DFT results

Formula & Symmetry & Functional & Volume [A^3/atom] \\
\hline
Na2BeGeSe4 & I-4 & r²SCAN & 24.1 \\
NiCuLaGe$_{2}$ & P4/nmm & MACE-MPA-0 (machine-learned potential) & 17.9 \\
Cs2Ca2H2Cl3F & Fmmm & MS0 & 25.9 \\
Zn$_{3}$CdMgTe$_{5}$ & Cm & GGA-PBEsol & 30.1 \\
Al$_{2}$PbSrO$_{6}$ & Fm-3m & r2SCAN-L & 10.9 \\
lithium rubidium molybdate (RbLiMoO$_{4}$) & P6$_{3}$ & HSE & 18.5 \\
In$_{2}$La$_{2}$Tl$_{3}$RbO$_{8}$ & C2/m & GGA-PBEsol & 17.1 \\
Hf6ZrTi2 & P6/mmm & GGA-PBEsol & 20.5 \\